According to ωB97M-V//ωB97X-D3(BJ), GeI₂⁺ formation from gaseous GeOI₂⁺ by neutral loss of O (remark: not checked against measurements) has an E_diss at 0 K of 2.92 eV.
At the ωB97M-V//ωB97X-D3(BJ) level, the gas-phase dissociation Rh(NMe2)⁺ → Rh + NMe2⁺ (remark: not checked against measurements; a ground state's spin is unsure; an atom's spin-orbit lowering may be too small; the ion is taken intact, though it has a lower isomer) shows an E_diss at 0 K of 4.39 eV.
According to ωB97M-V//ωB97X-D3(BJ), the gas-phase dissociation SnCl4(NHMe2)⁻ → SnCl4⁻ + HNMe2 (remark: not checked against measurements) has an E_diss at 0 K of 0.50 eV.
At the ωB97M-V//ωB97X-D3(BJ) level, the gas-phase dissociation ZrF(NMe2)2⁺ → Zr(NMe2)2⁺ + F (remark: not checked against measurements) shows an E_diss at 0 K of 6.57 eV.
At the ωB97M-V//ωB97X-D3(BJ) level, the gas-phase dissociation ZnMe2(NH3)⁺ → ZnMe2 + NH3⁺ (remark: not checked against measurements) shows an E_diss at 0 K of 2.63 eV.
According to ωB97M-V//ωB97X-D3(BJ), the gas-phase dissociation Ru(acac)(CO)⁻ → Ru(CO) + acac⁻ (acac: acetylacetonato) (remark: not checked against measurements; a ground state's spin is unsure) has an E_diss at 0 K of 2.21 eV.
According to ωB97M-V//ωB97X-D3(BJ), the gas-phase dissociation SiMe3(NCO)⁻ → SiMe2(NCO)⁻ + CH3 (remark: not checked against measurements; the ion is at best metastable; a dipole-bound anion wouldn't show in this basis) has an E_diss at 0 K of 1.82 eV.
According to ωB97M-V//ωB97X-D3(BJ), the gas-phase dissociation GaMe(NMe2)2⁻ → GaMe(NMe2)⁻ + NMe2 (remark: not checked against measurements; the ion is at best metastable) has an E_diss at 0 K of 1.79 eV.